Simulation summary

With HSE06 hybrid DFT, we obtain for LaY2RhPd2Al3 (#38) (uniaxial strain ε = +3% along [001]) a calculated band gap of 0.0 eV.
Calculations on PtCo4Ni3 (#25) ((010)-plane biaxial strain: +1%) with HISS yield a calculated band gap of 0.0 eV.